DFT-r2SCAN gives Ni3Cu (C2/m) a total magnetic moment per atom of 0.5 μB per atom.

TM predicts that CrPt intermetallic (P4/mmm, #123) has a total magnetic moment per atom of 0.5 μB per atom.

optB88-vdW predicts that manganese cobalt nickel silicide (Mn₂CoNiSi₂) (Pmc2₁, #26) (1 + 1 superlattice) has a total magnetic moment per atom of 0.9 μB per atom.

DFT (LDA) predicts that a freestanding sheet of manganese gallium selenide (Mn₂Ga₂Se₅) (two layers, parallel, Se over Ga) has a total magnetic moment per atom of 1.0 μB per atom.

DFT-PBEsol gives MgZrCo₂Ni₂ intermetallic (Imm2, #44) (1 + 1 superlattice) a total magnetic moment per atom of 0.2 μB per atom.

DFT-r2SCAN predicts that Co₂PtNi₃ intermetallic (Amm2, #38) has a total magnetic moment per atom of 1.1 μB per atom.

DFT-PBEsol gives Y₂Co₄SiGe (C2/m, #12) (2 + 2 superlattice) a total magnetic moment per atom of 0.0 μB per atom.

DFT-HSE06 gives Hf₂Ti₂Te₃Se₃ (P1̄, #2) (2 + 2 superlattice) a total magnetic moment per atom of 0.2 μB per atom.

DFT (LDA) gives MnPtNi₆ intermetallic (P4/mmm, #123) (1 + 1 superlattice) a total magnetic moment per atom of 0.6 μB per atom.

DFT (LDA) predicts that NbMo2Co3 (P-6m2) has a total magnetic moment per atom of 0.2 μB per atom.

DFT-PBEsol predicts that Fe₂RuRhPt₂ intermetallic (P4mm, #99) (1 + 1 superlattice) (remark: not the ground state) has a total magnetic moment per atom of 0.8 μB per atom.

PBEsol+U+SOC predicts that a sheet of NpO2F2 (two layers, parallel, O over O) has a total magnetic moment per atom of 0.2 μB per atom.